DFT results

## surface reaction C5H4(C2H5)* → cyclo[C(CH2CH2)CHCHCHCH]* + H* on the (10-11) facet of Ru
rev-vdW-DF2 results
C–H distance in the transition state, breaking bond: 1.56 Å
rigid-slab imaginary frequency at the first-order saddle point, given as a positive number: 795 1/cm
transition-state net Bader charge of the adsorbate: -0.71 e
ZPE(TS) − ZPE(reactant state): -0.15 eV

## CH2C(O)CHCHCH(a) → CH2C(O)CHCCH(a) + H(a) on the Mo(110) facet
rev-vdW-DF2 results
C–H distance in the transition state, breaking bond: 1.43 Å
rigid-slab imaginary frequency at the first-order saddle point, given as a positive number: 801 1/cm
transition-state net Bader charge of the adsorbate: -2.02 e
ZPE(TS) − ZPE(reactant state): -0.14 eV

## CH3CHC(O)CHCHCHC* + O* → CH2CHC(O)CHCHCHC* + OH* step on the (111) surface of Rh
rev-vdW-DF2 results
remark: the barrier may be too low, as DFT didn't follow the whole path
C–H distance in the transition state, breaking bond: 1.46 Å
H-O bond length in the transition state (forming bond): 1.13 Å
rigid-slab imaginary frequency at the first-order saddle point, given as a positive number: 914 1/cm
transition-state net Bader charge of the adsorbate: -1.27 e
ZPE(TS) − ZPE(reactant state): -0.15 eV

## CHC(a) → C2(a) + H(a) on the Ir(211) facet
rev-vdW-DF2 results
C–H distance in the transition state, breaking bond: 1.53 Å
rigid-slab imaginary frequency at the first-order saddle point, given as a positive number: 921 1/cm
transition-state net Bader charge of the adsorbate: -0.61 e
ZPE(TS) − ZPE(reactant state): -0.14 eV